First-principles data

We ran r2SCAN+rVV10 on TiS2 (0001)/WSe2 (0001), fit 2 and found that its W_sep is 0.335 J m⁻², its minimum distance across the interface d_min is 3.42 Å and its interfacial dipole shift is 0.872 eV. When ZrMo2 (100)/HfMo2 (100), fit 2 is calculated with r2SCAN+rVV10, the W_sep is 6.64 J m⁻², the minimum distance across the interface d_min is 2.66 Å and the work function of the film minus that of the substrate is 0.0211 eV. When Cu2SnTe3 (010)/ZrSiS (001) is calculated with r2SCAN+rVV10, the W_sep is 0.290 J m⁻², the minimum distance across the interface d_min is 3.27 Å and the work function of the film minus that of the substrate is -0.388 eV. We ran r2SCAN+rVV10 on Ti3AlC (100)/CuAu3 (110), fit 4 and found that its W_sep is 3.43 J m⁻², its minimum distance across the interface d_min is 2.60 Å and its work function of the film minus that of the substrate is -1.25 eV. When WC (10-10)/NdCd (100) is calculated with r2SCAN+rVV10, the W_sep is 3.61 J m⁻², the minimum distance across the interface d_min is 2.33 Å and the work function of the film minus that of the substrate is 2.63 eV. We ran r2SCAN+rVV10 on Fm-3m Pd(100) on Pmc21 InGaN2(010) [wurtzite (10-10)], fit 2 (remark: this method failed a lab check: work of separation) and found that its W_sep is 2.91 J m⁻². We ran r2SCAN+rVV10 on tetragonal MoO2 (100)/Mg2NF (100) (remark: this method failed a lab check: work of separation) and found that its W_sep is 1.14 J m⁻². We ran r2SCAN+rVV10 on F-43m BeS(100) on Pnma Sr3SiO(010), fit 4 and found that its W_sep is 1.52 J m⁻², its minimum distance across the interface d_min is 1.47 Å and its interfacial dipole shift is 0.326 eV. We ran r2SCAN+rVV10 on V3Sn (100)/TiSi (210) and found that its W_sep is 3.58 J m⁻², its minimum distance across the interface d_min is 2.32 Å and its work function of the film minus that of the substrate is -0.858 eV. When InP (110)/LaYO3 (100) is calculated with r2SCAN+rVV10, the W_sep is 1.36 J m⁻², the minimum distance across the interface d_min is 2.12 Å and the interfacial dipole shift is 1.18 eV. When Ag2BaSnSe4 (001)/MgTe (10-10) is calculated with r2SCAN+rVV10, the W_sep is 0.471 J m⁻², the minimum distance across the interface d_min is 2.66 Å and the interfacial dipole shift is -0.553 eV. When Mo (110) on top of Ti-terminated Ti2GaC (0001) is calculated with r2SCAN+rVV10, the W_sep is 4.97 J m⁻², the W_adh (upper limit 2 × metal surface energy) is 4.97 J m⁻², the equilibrium contact angle is 61.7 deg and the vertical distance across the interface is 2.43 Å. When Na (110)/Nb2B3 (111), fit 4 is calculated with r2SCAN+rVV10, the W_sep is 1.39 J m⁻², the minimum distance across the interface d_min is 2.65 Å and the work function of the film minus that of the substrate is -1.40 eV. We ran r2SCAN+rVV10 on orthorhombic perovskite BaTiO3 (100)/DyNiSb (100) and found that its W_sep is 1.67 J m⁻², its minimum distance across the interface d_min is 1.80 Å and its interfacial dipole shift is 0.226 eV. When Pnma ThSe2(100) on Pm-3m BaSnO3(100) is calculated with r2SCAN+rVV10, the W_sep is 0.879 J m⁻², the minimum distance across the interface d_min is 2.08 Å and the interfacial dipole shift is 1.42 eV. When W2C (010)/CaSb2O6 (11-20), fit 2 is calculated with r2SCAN+rVV10 (remark: this method failed a lab check: work of separation), the W_sep is 4.13 J m⁻². When BaMg2As2 (10-11)/Ba3P2O8 (01-15) is calculated with r2SCAN+rVV10, the W_sep is 0.731 J m⁻², the minimum distance across the interface d_min is 1.97 Å and the interfacial dipole shift is 0.353 eV. When the AgCN2H3 bilayer is calculated with r2SCAN+rVV10, the work of separation W_sep is 0.365 J m⁻², the interlayer shear stiffness is 16.6 GPa/nm and the vertical gap between the layers' outermost atomic centres is 1.79 Å. We ran r2SCAN+rVV10 on Be (0001) on top of La2O3 (0001) (remark: this method failed a lab check: a work of adhesion's change between two substrates) and found that its W_sep is 1.28 J m⁻², its W_adh (upper limit 2 × metal surface energy) is 1.28 J m⁻² and its equilibrium contact angle is 111 deg. We ran r2SCAN+rVV10 on Pt (111)/ZnTe (110), fit 2 (remark: this method failed a lab check: work of separation) and found that its W_sep is 1.84 J m⁻². We ran r2SCAN+rVV10 on ZnTe (110)/Ga4GeO8 (001) and found that its W_sep is 0.875 J m⁻², its minimum distance across the interface d_min is 1.96 Å and its interfacial dipole shift is -0.622 eV. We ran r2SCAN+rVV10 on Ag2BaSnS4 (010)/BiSe2 (10-1) and found that its W_sep is 0.445 J m⁻², its minimum distance across the interface d_min is 2.68 Å and its interfacial dipole shift is -0.0326 eV. We ran r2SCAN+rVV10 on TiN (100)/SmSF (001) (remark: this method failed a lab check: work of separation) and found that its W_sep is 0.701 J m⁻². When P63/mcm Ti5Si3(0001) on P-3m1 Ge2Sb2Te5(0001) is calculated with r2SCAN+rVV10 (remark: this method failed a lab check: work of separation), the W_sep is 2.07 J m⁻². When InGaN2 (010) [wurtzite (10-10)]/MgGeN2 (010) is calculated with r2SCAN+rVV10, the W_sep is 1.84 J m⁻², the minimum distance across the interface d_min is 1.88 Å and the interfacial dipole shift is -0.0231 eV. When SrIn2O4 (001)/SrTiO3 (110) is calculated with r2SCAN+rVV10, the W_sep is 1.55 J m⁻², the minimum distance across the interface d_min is 1.93 Å and the interfacial dipole shift is -0.182 eV. We ran r2SCAN+rVV10 on Bi2GeO5 (100)/InGa3N4 (010) [wurtzite (11-20)] and found that its W_sep is 2.48 J m⁻², its minimum distance across the interface d_min is 1.90 Å and its interfacial dipole shift is 0.816 eV. When Zr2Se (010)/Hf (0001) is calculated with r2SCAN+rVV10, the W_sep is 3.10 J m⁻², the minimum distance across the interface d_min is 2.57 Å and the work function of the film minus that of the substrate is -0.933 eV. We ran r2SCAN+rVV10 on Cmcm TiSi2(021) on R3c Ag3AsSe3(11-20) (remark: this method failed a lab check: work of separation) and found that its W_sep is 1.34 J m⁻². We ran r2SCAN+rVV10 on ferroelectric orthorhombic HfO2 (100)/Ca2ZnN2 (001) and found that its W_sep is 1.60 J m⁻², its minimum distance across the interface d_min is 2.24 Å and its interfacial dipole shift is 2.95 eV. We ran r2SCAN+rVV10 on I-42d CuPN2(110) on P63/mmc MoS2(0001) and found that its W_sep is 0.471 J m⁻², its minimum distance across the interface d_min is 2.22 Å and its interfacial dipole shift is 0.420 eV. We ran r2SCAN+rVV10 on Ir (001) on top of V2O5 (001) (remark: this method failed a lab check: a work of adhesion's change between two substrates) and found that its W_sep is 1.09 J m⁻², its W_adh (upper limit 2 × metal surface energy) is 1.09 J m⁻² and its equilibrium contact angle is 134 deg.